DFT results

Within DFT-PBEsol, Cd3 Mg1 Se1 Te3 (Pmm2) is found to have a hole effective mass m_h* harmonically averaged over directions of 0.211 m0, a G_Hill of 13.62 GPa, a Hill Young's modulus E_H of 36.89 GPa, an isotropic Poisson ratio (VRH) of 0.354 and a polycrystalline longitudinal elastic wave velocity v_l of 3.377 km s⁻¹. Ba1 F8 Pb3 (Pm-3m) was studied in DFT-PBEsol, where its hole effective mass m_h* harmonically averaged over directions equals 3.605 m0, its G_Hill equals 24.21 GPa, its Hill Young's modulus E_H equals 65.35 GPa, its stiffness matrix element C11 equals 108.1 GPa, its stiffness matrix element C12 equals 54.38 GPa and its stiffness matrix element C44 equals 22.61 GPa. Within DFT-r2SCAN, As2 Ba3 H3 Mg3 Sb1 (R3) is found to have a hole effective mass m_h* harmonically averaged over directions of 0.612 m0, a highest phonon frequency at q = 0 for the cell used in the calculation of 1028 cm⁻¹ and an E_mix (ref. BaMgAsH and BaMgSbH, both P3m1) of 3.251 meV atom⁻¹. Within DFT-r2SCAN, Al4GeSiO10 (Amm2) is found to have a hole effective mass m_h* harmonically averaged over directions of 2.093 m0. Within r²SCAN+D3(BJ)-ATM, Zn5S3SeTe (R3m) is found to have a hole effective mass m_h* harmonically averaged over directions of 0.319 m0. Ag2 Al1 Ga1 Se4 (I-42m) was studied in r²SCAN+D4+SOC, where its hole effective mass m_h* harmonically averaged over directions equals 0.278 m0. Within DFT-r2SCAN, Bi1 K1 Na1 Rb1 (F-43m) is found to have a hole effective mass m_h* harmonically averaged over directions of 0.233 m0. Ba1 Pb1 Sr2 Te4 (P2/m) was studied in DFT-r2SCAN, where its hole effective mass m_h* harmonically averaged over directions equals 0.604 m0. Within DFT-PBEsol, Li2 Na1 P2 Y1 (P-3m1) is found to have a hole effective mass m_h* harmonically averaged over directions of 0.297 m0, a G_Hill of 46.95 GPa, a Hill Young's modulus E_H of 106.4 GPa, a stiffness matrix element C11 of 138.6 GPa and a stiffness matrix element C12 of 26.12 GPa. CsLuTeSe (R3m) was studied in DFT (LDA), where its hole effective mass m_h* harmonically averaged over directions equals 0.413 m0. Within DFT-PBEsol, Cl6 In2 Rb1 Sc1 (R3) is found to have a hole effective mass m_h* harmonically averaged over directions of 1.953 m0, a G_Hill of 2.52 GPa, a Hill Young's modulus E_H of 7.17 GPa, a stiffness matrix element C11 of 25.34 GPa and a stiffness matrix element C12 of 22.01 GPa. Within rev-vdW-DF2, Al1 Ga1 S1 Te1 (P3m1) (remark: doubtful) is found to have a hole effective mass m_h* harmonically averaged over directions of 0.251 m0. scandium aluminate (ScAlO₃) (R3c) was studied in DFT (LDA), where its hole effective mass m_h* harmonically averaged over directions equals 1.138 m0. Within DFT-r2SCAN, Al2 Cu2 Se3 Te1 (C2) is found to have a hole effective mass m_h* harmonically averaged over directions of 0.406 m0. Within r²SCAN+rVV10, LaSbS2F2 (Pmn21) is found to have a hole effective mass m_h* harmonically averaged over directions of 1.249 m0. Au2 Br3 I1 Li6 (C2) was studied in DFT (LDA), where its hole effective mass m_h* harmonically averaged over directions equals 0.811 m0. Within DFT (LDA), Al3 Ga1 Sb4 (P-4m2) is found to have a hole effective mass m_h* harmonically averaged over directions of 0.145 m0. FrYS2 (P63/mmc) was studied in SCAN+rVV10, where its hole effective mass m_h* harmonically averaged over directions equals 0.703 m0. Cs2HfCl4Br2 (I4/mmm) was studied in DFT-r2SCAN (remark: doubtful), where its hole effective mass m_h* harmonically averaged over directions equals 1.595 m0. Cd3 S2 Te2 Zn1 (R3m) was studied in rMS-RPBEl, where its hole effective mass m_h* harmonically averaged over directions equals 0.255 m0. Mg1 O8 S2 Sr1 (R-3) was studied in vdW-DF3-opt1 (remark: doubtful), where its hole effective mass m_h* harmonically averaged over directions equals 3.096 m0. Ca4 Ge1 S5 (I4) was studied in DFT-PBEsol, where its hole effective mass m_h* harmonically averaged over directions equals 0.610 m0, its G_Hill equals 38.46 GPa, its Hill Young's modulus E_H equals 94.78 GPa, its stiffness matrix element C11 equals 130.1 GPa and its stiffness matrix element C12 equals 31.19 GPa. Within rVV10, Au2 Si1 Te3 (Cmc2₁) is found to have a hole effective mass m_h* harmonically averaged over directions of 0.752 m0, a G_Hill of 9.05 GPa, a Hill Young's modulus E_H of 23.88 GPa and an isotropic Poisson ratio (VRH) of 0.319. Cd5 S1 Te5 Zn1 (P3m1) was studied in DFT-r2SCAN, where its hole effective mass m_h* harmonically averaged over directions equals 0.270 m0. Al1 As2 Ga2 P1 (I-4m2) was studied in r²SCAN+D4, where its hole effective mass m_h* harmonically averaged over directions equals 0.210 m0. Within rVV10, TeAsI (P63mc) is found to have a hole effective mass m_h* harmonically averaged over directions of 0.655 m0, a G_Hill of 15.02 GPa, a Hill Young's modulus E_H of 38.16 GPa, a stiffness matrix element C11 of 59.20 GPa and a stiffness matrix element C12 of 21.46 GPa. Within DFT-HSE06, As1 Ga5 In1 N1 P4 (R3) is found to have a hole effective mass m_h* harmonically averaged over directions of 0.267 m0 and an E_mix (ref. In₆NP₄As and Ga₆NP₄As, both R3) of 2.814 meV atom⁻¹. Within DFT-r2SCAN, Al1 Nb1 O6 Pb1 Sr1 (F-43m) is found to have a hole effective mass m_h* harmonically averaged over directions of 0.957 m0. Al3 As4 In3 Sb2 (Cm) was studied in DFT-r2SCAN, where its hole effective mass m_h* harmonically averaged over directions equals 0.180 m0. Li2ZnI4 (Cmmm) was studied in DFT-r2SCAN, where its hole effective mass m_h* harmonically averaged over directions equals 0.730 m0. Bi1 Hg1 K1 Sr1 (F-43m) was studied in HLE16, where its hole effective mass m_h* harmonically averaged over directions equals 0.578 m0. Within DFT-HSE06, Br1 H1 N2 Sr4 (R-3m) (remark: doubtful) is found to have a hole effective mass m_h* harmonically averaged over directions of 3.186 m0.